DFT results

orthorhombic BiSnLa (Cmcm, orthorhombic), spin-orbit: if heavy | the Boltzmann equation for a metal (r2SCAN, scaled by Ziman's formula, with PBEsol's spin-orbit correction) | electrical resistivity due to phonon scattering at 77 K in the Ziman approximation, using r2SCAN with any correction for spin-orbit interaction 7.84 μΩ-cm
Nb5V4O12 (Pm) | r2SCAN+DMFT at 600 K with no U on the anions, paramagnetic, from the conductivity under 0.5 eV | plasma energy from the DMFT conductivity integrated up to 0.5 eV 1.26 eV
monoclinic Cr₃Cs₂Te₄ (C2/c, monoclinic) | r2SCAN | cell volume per atom 36.7 A^3/atom
tetragonal MoNaSbO₄F₂ (P4̄2₁m, tetragonal) | r2SCAN+rVV10 | computed bandgap 2.84 eV
HgCdTe2 (I-42d) | r2SCAN | mass density 6.68 g cm⁻³ | energy relative to competing phases 5 meV per atom | atomisation energy per atom 1.90 eV per atom
monoclinic Ni₇Co₃ (C2/m, monoclinic) | phonons alone in PBEsol, with the spins held in order, at 300 K | phonon-limited electron mean free path at 300 K 72.2 nm | ρph(300 K) 1.95 μΩ-cm [experiment: Ni7Co3 (Fm-3m): resistivity 26 μΩ cm (298 K)]
orthorhombic CaSiN₂ (P2₁2₁2₁, orthorhombic) | r2SCAN | magnetic moment per atom 0.00 μ_B/atom
Mg6Ni3Mn2O12 (C2), temperature: 300 | Boltzmann equation in the hybrid HSE06 | average phonon broadening relative to mode frequency at 300 K from the BTE with the HSE06 hybrid functional 1.58 % | coherence fraction κC/κL at 300 K (HSE06, BTE) 8.19 %
orthorhombic InNbRb₄P₄ (I222, orthorhombic), temperature: 900, bands: hse06, carriers: holes, doping: 19 | r2SCAN's bands fitted to HSE06's (with spin-orbit coupling) | input bandgap (HSE06+SOC) 1.63 eV
cubic CdRhSr₂ (Fm3̄m, cubic) | r2SCAN | spectral bandwidth of optical hyperbolicity 0.00 eV | chroma √(a*² + b*²) 6 | perceptual lightness L* 80 | a* (CIE 1976 L*a*b*) 4 | b* (yellowness/blueness) 5 | lowest plasma energy Ep over electric-field directions 4.92 eV
trigonal Ag₃O (P3̄1m, trigonal) | r2SCAN+rVV10 | magnetic moment per atom 0.00 μ_B/atom
triclinic Ga₃In₃TeSe₅Cl₆ (P1, triclinic) | r2SCAN with the gap of HSE06, with independent particles | film extinction coefficient at 193 nm 1.17 | optical constant n of the film at a wavelength of 193 nm 2.27
tetragonal Al₆ZrY (P4/mmm, tetragonal), spin-orbit: if heavy | phonons alone in r2SCAN, at 300 K | ρph(300 K) 11.17 μΩ-cm | r2SCAN electron mean free path at 300 K, including any spin-orbit correction 13.9 nm
orthorhombic Be₆B₂S (Immm, orthorhombic), temperature: 300, grain: 20 | Boltzmann equation in PET-MAD, on a structure that the potential relaxed and DFT didn't | mean frequency-normalised phonon linewidth at 300 K from MLIP-based Boltzmann transport 2.90 % | proportion of lattice thermal conductivity due to interband phonon tunnelling at 300 K (Boltzmann transport, machine-learned interatomic potential) 4.89 % | relative contribution of four-phonon processes to the scattering of heat-carrying modes at 300 K, from the Boltzmann transport equation with a machine-learned potential 13.6 % | Λ50 at 300 K (phonon BTE, MLIP) 27.2 nm
AlGe8P (Imm2) | B3LYP | magnetic moment per atom 0.00 μ_B/atom
cubic Sn₄Cu₄MgLu₃ (P4̄3m, cubic) | r2SCAN | cell volume per atom 21.0 A^3/atom
rhombohedral Al₅Zn₂Cu₅ (R3̄m, rhombohedral) | r2SCAN, for the best-conducting or the mean polarisation (remark: above a zero of ε1 at 1.82 eV that is too damped to count) | first plasmon energy Ep (best-conducting or mean polarisation) 15.68 eV
monoclinic Bi₃Ba (C2/m, monoclinic) | r2SCAN+rVV10 | shear modulus 17 GPa | E-modulus 43 GPa
monoclinic IrLaB (P2₁/c, monoclinic) | r2SCAN | mass density 9.83 g cm⁻³ | atomisation energy per atom 6.55 eV per atom | density of states at the Fermi energy 0.253 per eV per atom
CdZnSi2As4 (I-4) | r2SCAN | mass density 4.89 g cm⁻³ | energy relative to competing phases 11 meV per atom | atomisation energy per atom 3.14 eV per atom
BeGa2GeN4 (I-42m) | r2SCAN | cell volume per atom 10.3 A^3/atom
rhombohedral InZnPTe (R3m, rhombohedral), carriers: both | HSE06 with spin-orbit coupling where it matters | electron effective mass 0.11 m_0
(100)-oriented monoclinic Be₂K₂Si₃O₉ surface (P2₁/c, monoclinic), another cut | r2SCAN | surface energy per unit area 0.44 J/m2
(202̄1)-oriented hexagonal TaP surface (P6̄m2, hexagonal) | r2SCAN | surface energy per unit area 2.57 J/m2
orthorhombic MoCaO₃ (Pnma, orthorhombic) | derived from Berry phases for the Born charges (r2SCAN+U) | largest principal value of Z*(Mo) 6.39 e
tetragonal Au₄SiSe₄ (I4̄2m, tetragonal) | HSE06 | computed bandgap 1.00 eV
trigonal Bi₂Sb₄Te₉ (P3̄m1, trigonal) | rev-vdW-DF2 | cell volume per atom 33.4 A^3/atom
Cs2Rb2Ag2In5GaTe12 (C2/c) | r2SCAN | mass density 4.94 g cm⁻³ | energy relative to competing phases 1 meV per atom | atomisation energy per atom 2.85 eV per atom
tetragonal SnMgSb₂ (I4̄2d, tetragonal), temperature: 300 | r2SCAN+rVV10 | κL along the highest-κ direction at 300 K (r2SCAN, BTE) 7.96 W/(m K) | Tr(κL)/3 of the isotopically pure material at 300 K (BTE, r2SCAN functional) 8.02 W/(m K) | fractional four-phonon contribution to the inverse lifetime of heat-carrying phonons at 300 K from Boltzmann transport theory at the r2SCAN level 19.0 % | phonon mean free path at 50% cumulative lattice thermal conductivity at 300 K (BTE, r2SCAN) 329.6 nm | BTE-calculated LTC along the a axis at 300 K using r2SCAN 7.88 W/(m K) | component of the lattice thermal conductivity tensor along b at 300 K (DFT-r2SCAN, BTE) 7.88 W/(m K)
orthorhombic VLaO₃ (Pnma, orthorhombic) | r2SCAN+U, with HSE06's ε∞ | maximum phonon frequency ω_max at Γ (with NAC) 712 cm-1 | maximum principal refractive index n_max 2.31
Ga7AsN8 (Cm), carriers: electrons | HSE06 | min[E_CB2(k) − E_CB1(k)] for k near the CBM (HSE06, up to 5 eV) 0.14 eV | limited electron m*_DOS (HSE06) 0.56 m_0
rhombohedral ordered PbTe₀.₅Se₀.₅ (R3̄m, rhombohedral), temperature: 900, bands: hse06, carriers: electrons, doping: 19 | r2SCAN's bands fitted to HSE06's (with spin-orbit coupling) | input bandgap (HSE06+SOC) 0.21 eV